| compound | symmetry | system | functional | result |
|---|---|---|---|---|
| sperrylite (platinum diarsenide) | - | - | PET-OMat-S (machine-learned potential) | wavenumber of the lowest-lying optical phonon at the Brillouin zone centre (negative if imaginary) 96.83 cm^-1 |
| orthorhombic Mg2HfPbO6 | No. 38 | - | DFT (LDA) | wavenumber of the lowest-lying optical phonon at the Brillouin zone centre (negative if imaginary) -158.5 cm^-1 |
| hexagonal zinc telluride (ZnTe) | No. 186 | - | DFT (LDA) | wavenumber of the lowest-lying optical phonon at the Brillouin zone centre (negative if imaginary) 29.97 cm^-1 |
| orthorhombic WNbIrPt | No. 25 | - | MACE-MPA-0 (machine-learned potential) | wavenumber of the lowest-lying optical phonon at the Brillouin zone centre (negative if imaginary) 74.55 cm^-1 |
| Ge3Si | P-3m1 | -1% biaxial strain in the (11-20) plane | GFN1-xTB (tight binding) | wavenumber of the lowest-lying optical phonon at the Brillouin zone centre (negative if imaginary) 42.07 cm^-1 |
| hexagonal LaYRh6Sn4 | No. 191 | - | PET-OMat-S (machine-learned potential) | wavenumber of the lowest-lying optical phonon at the Brillouin zone centre (negative if imaginary) -66.94 cm^-1 |
| Al4SbPAs2 | Pm | -1% biaxial strain in the (001) plane | PET-OMat-S (machine-learned potential) | wavenumber of the lowest-lying optical phonon at the Brillouin zone centre (negative if imaginary) 48.54 cm^-1 |
| tetragonal NaAlSi | No. 129 | +2.25% (001) biaxial strain, out-of-plane dimension fixed | PET-OMat-S (machine-learned potential) | wavenumber of the lowest-lying optical phonon at the Brillouin zone centre (negative if imaginary) 110.5 cm^-1 |
| rhombohedral PbSnSe2 | No. 166 | - | CHGNet 0.3.0 (machine-learned potential) | wavenumber of the lowest-lying optical phonon at the Brillouin zone centre (negative if imaginary) 36.94 cm^-1 |
| monoclinic Mg2TiSiO6 | No. 8 | - | DFT-PBEsol | wavenumber of the lowest-lying optical phonon at the Brillouin zone centre (negative if imaginary) 115.0 cm^-1; average ε∞ 3.472; direction-averaged n(0) 1.863 |
| hexagonal manganese(II) selenide (MnSe) | No. 194 | - | PET-OMat-S (machine-learned potential) | wavenumber of the lowest-lying optical phonon at the Brillouin zone centre (negative if imaginary) 128.0 cm^-1 |
| tetragonal LiBeP | No. 129 | +1.5% (001) biaxial strain, out-of-plane dimension fixed | DFT-PBE | wavenumber of the lowest-lying optical phonon at the Brillouin zone centre (negative if imaginary) 187.1 cm^-1; average ε∞ 8.252; direction-averaged n(0) 2.873 |
| Be2Ta | Fd-3m | - | DFT-PBE | wavenumber of the lowest-lying optical phonon at the Brillouin zone centre (negative if imaginary) 171.8 cm^-1 |
| stannous oxide (SnO) | - | sheet | SevenNet-0 (machine-learned potential) | wavenumber of the lowest-lying optical phonon at the Brillouin zone centre (negative if imaginary) 96.76 cm^-1 |
| tetragonal ordered Ga0.5Al0.5P0.25As0.75 | No. 115 | +1% (001) biaxial strain, out-of-plane dimension fixed | DFT-r2SCAN | wavenumber of the lowest-lying optical phonon at the Brillouin zone centre (negative if imaginary) 77.21 cm^-1; average ε∞ 9.506; direction-averaged n(0) 3.083 |
| tetragonal Pb3SnTi2O9 | No. 99 | - | MACE-MPA-0 (machine-learned potential) | wavenumber of the lowest-lying optical phonon at the Brillouin zone centre (negative if imaginary) 25.99 cm^-1 |